- V3Te2 in I4/mmm, S substituting for Te, 1 in 10: OFR2 DOS near E$_{F}$ (about ±0.4 eV) 0.732 states/eV per atom
- AuGa$_{2}$Se$_{4}$ in P$\bar{4}$2m, Ge dopant on a Ga site (Ge$_{Ga}$), 1 of 8 replaced: HSE12s DOS near E$_{F}$ (about ±0.4 eV) 0.377 states/eV per atom
- gamma-MoC in P-6m2, Zr substituting for Mo, 1 in 18: DFT (LDA) DOS near E$_{F}$ (about ±0.4 eV) 0.311 states/eV per atom
- TiMoC$_{2}$ in R3m: r2SCAN+SOC DOS near E$_{F}$ (about ±0.4 eV) 0.084 states/eV per atom
- PtCoO2 in R-3m, Ni substituting for Co, 25% Ni: DFT-HSE06 (remark: doubtful) DOS near E$_{F}$ (about ±0.4 eV) 0.206 states/eV per atom
- MgYPt$_{2}$P$_{2}$ in P6$_{3}$/mmc: rev-vdW-DF2 DOS near E$_{F}$ (about ±0.4 eV) 0.361 states/eV per atom
- Ta$_{4}$CoP in P4/mcc: DFT-r2SCAN DOS near E$_{F}$ (about ±0.4 eV) 0.645 states/eV per atom
- ScTeS in Cmcm, Cl dopant on a Te site (Cl$_{Te}$), 1 of 12 replaced: optB88-vdW DOS near E$_{F}$ (about ±0.4 eV) 0.321 states/eV per atom
- Ba$_{4}$PdZn$_{3}$ in Pmm2, Hg dopant on a Zn site (Hg$_{Zn}$) (site 3 of 3), 1 of 12 replaced: HISS DOS near E$_{F}$ (about ±0.4 eV) 0.694 states/eV per atom
- ZrAuCu3Ni in R3m: DFT-PBEsol (remark: doubtful: the average over energy may be far from the value at the Fermi level itself, and can even change the other way) DOS near E$_{F}$ (about ±0.4 eV) 0.498 states/eV per atom
- Cr3C2 in Cmcm, Sn substituting for Cr (site 1 of 2), 1 in 18: DFT (LDA) DOS near E$_{F}$ (about ±0.4 eV) 0.773 states/eV per atom
- Ta$_{2}$Ti$_{6}$Si$_{5}$Ge$_{3}$ in Pm, Zr dopant on a Ta site (Zr$_{Ta}$) (next to 3 Ge, 5 Si, 2 Ta and 2 Ti), 1 of 4 replaced: DFT-PBEsol DOS near E$_{F}$ (about ±0.4 eV) 0.603 states/eV per atom
- LuPdSn in P31m, Hf dopant on a Lu site (Hf$_{Lu}$), 1 of 9 replaced: DFT-r2SCAN DOS near E$_{F}$ (about ±0.4 eV) 0.336 states/eV per atom
- Ti$_{2}$WRu in P4/mmm, Pd dopant on a Ru site (Pd$_{Ru}$), 25% Pd-doped: LDA+SOC DOS near E$_{F}$ (about ±0.4 eV) 0.756 states/eV per atom
- CaHfCu$_{4}$Al$_{2}$ in P$\bar{6}$m2: AM05 DOS near E$_{F}$ (about ±0.4 eV) 0.436 states/eV per atom
- HfZr3MoC5 in R3m, B substituting for C (site 3 of 5), 1 in 15: DFT-PBEsol DOS near E$_{F}$ (about ±0.4 eV) 0.279 states/eV per atom